Simulation summary

## La5As4Te in Immm
r2SCAN+rVV10 results
bulk elastic modulus: 70 GPa